a shorted capacitor of tetragonal (P4mm) PbZr0.5Ti0.5O3 (001) between Pd(001) electrodes (17 cation planes thick, ending in (Zr,Ti)O2, ordered alloy, fcc Pd strained to fit the film, abrupt single-domain model, at the interface that the polarization points away from) was studied in r2SCAN+rVV10 (remark: not checked against measurements), where its N_contacts/A for Ti(film)–Pd(electrode) equals 12.6 per nm², its min. contact length (film Ti to electrode Pd) equals 3.14 Å and its interatomic distance averaged over Ti(film)···Pd(electrode) contacts equals 3.14 Å.